Simulation summary

| Compound | Symmetry | Theory | Remark | Polycrystalline transverse sound velocity [km s⁻¹] | Debye temperature from elastic constants [K] |
|---|---|---|---|---|---|
| Ba2Cr2OSe2F2 | I4/mmm | PBEsol | not the ground state | 2.356 | 295.8 |
| cubic Pd<sub>4</sub>Sc<sub>3</sub>Li | Im-3m, no. 229 | PET-OMAD-S (machine-learned potential) | - | 2.000 | 264.0 |